Compound  Symmetry  System  Functional  Work function [eV]
Pt$_{2}$K(0001) slab  No. 191  -  DFT (PBE)  1.85
NiRaSi(100) slab  No. 12  nonmagnetic calculation  DFT (r2SCAN)  1.89
Pt2CuZn  P4/mmm  (110) surface  DFT (r2SCAN)  4.70
AuPtMg(001) slab  No. 62  -  DFT (r2SCAN)  4.50